Calculated properties

Zr3HfO in #221 by r2SCAN+rVV10 → V/N 18.5 A^3/atom
MgSm2Se4 in #227 by r2SCAN+rVV10 → V/N 29.0 A^3/atom
AlHf3O in #63 by DFT-r2SCAN → V/N 16.5 A^3/atom
ErTaC2 in R-3m by DFT-r2SCAN → V/N 12.8 A^3/atom
Rh4Tm5Si10 in #127 by DFT-r2SCAN → V/N 17.2 A^3/atom
Sn15Zn16OsSb16P16 in #1 by r2SCAN+rVV10 → V/N 26.1 A^3/atom
Zr3C in #166 by DFT-r2SCAN → V/N 18.9 A^3/atom
AlAu4Cu5 in #2 by DFT-r2SCAN → V/N 14.2 A^3/atom